Simulation summary

compound  functional  remark  result
Y adatom on a free-standing 1H-TaS2 monolayer containing a single top-layer S vacancy  RPBE on rev-vdW-DF2 geometries  not checked against measurements  permeation barrier through the sheet from the upper side, relative to the adsorption site where the atom lands 3.41 eV; E_b(bottom→top) through the sheet, referenced to the landing site 3.27 eV
1T-HfSe2 monolayer, free-standing, with adjacent upper-face and lower-face Se vacancies at minimum separation and one Mo atom  rev-vdW-DF2 on r2SCAN+rVV10 geometries  not checked against measurements; may not be converged; the empty opening is metastable  through-plane migration barrier across the sheet from the landing site 1.06 eV